Calculated properties

Fe on the Ga site (Fe$_{\mathrm{Ga}}$) in IGZO (InGaZnO$_{4}$) [No. 10] (Ga and Zn ordered in rows, charge +1, spin 2, about Cs symmetry, nucleus: Zn with 4 O at 1.97 to 2.00 Å, 3.33 Å from the atom with the most spin, mean of 2 alike) was studied in HSE06 (remark: the isotropic part lacks core polarization), where its ⁶⁷Zn HFC tensor eigenvalue of least magnitude equals 1.10 MHz, its ⁶⁷Zn HFC tensor eigenvalue of intermediate magnitude equals 1.28 MHz and its principal component of A(⁶⁷Zn) with the largest absolute value equals 2.06 MHz.